Computed values

Calculations on a bilayer of GaSe-type In2SeTe (Se-In-In-Te from the bottom) sliding from AbbA BaaB to AbbA CbbC stacking (anion positions in capital letters, lowest atomic plane first) with r²SCAN+rVV10 (remark: not checked against measurements) yield a magnitude of the electrostatic potential step across a lone GaSe-type In2SeTe layer on this lattice of 0.290 V, a change in the potential step ΔV = V(vacuum above) − V(vacuum below) of -1.2 mV, a switchable 2D polarization (half the absolute change in out-of-plane dipole moment per unit area) of 0.005 pC/m, an interlayer binding energy (in AbbA CbbC stacking) of 14.62 meV/Å², an E$_{b}$,slide out of AbbA CbbC stacking of 20.51 meV per unit cell and a sliding barrier per area (out of AbbA CbbC stacking) of 1.372 meV/Å².